crystal	system	theory	remark	Zr-91 spin-dipolar hyperfine constant A_dip (A∥ = A_iso + 2A_dip) [MHz]
baddeleyite (ZrO2)	Si_Zr–V_O complex, charge +1, spin 1/2, on the O site with 3 Zr at a mean 2.09 Å, about C1 symmetry, nucleus: Zr with 6 O at 2.03 to 2.29 Å, with the most spin	DD-PBE0 on HSE06 geometries	hardly checked against measurements for such a metal; this charge is never the stable one; the orbital term is left out, and may be large; the isotropic part lacks core polarization	-16.1